{"compound": "tetragonal Zr2AgH3", "space_group": "P4/nmm", "system": "(001) surface", "method": "RPBE", "adsorption energy of whole N2 in RPBE [eV]": -0.71}
{"compound": "orthorhombic Mo2P (dimolybdenum phosphide)", "space_group": "Pnnm", "system": "(421) surface", "method": "RPBE", "adsorption energy of whole N2 in RPBE [eV]": -0.92}
{"compound": "trigonal MoAlSi", "space_group": "P3212", "system": "(11-21) surface", "method": "RPBE", "adsorption energy of whole N2 in RPBE [eV]": -0.66}
{"compound": "orthorhombic Sc2Ni2In", "space_group": "Cmmm", "system": "(010) surface", "method": "RPBE", "adsorption energy of whole N2 in RPBE [eV]": -1.07}